- orthorhombic Zr$_2$NiSi$_3$ in Fmmm: r2SCAN lattice parameter a 7.399 Å, b-axis length 7.700 Å, unit-cell edge length c 13.34 Å
- rhombohedral MgScAu$_4$Zn$_2$ in R-3m: r2SCAN lattice parameter a 4.574 Å, unit-cell edge length c 22.49 Å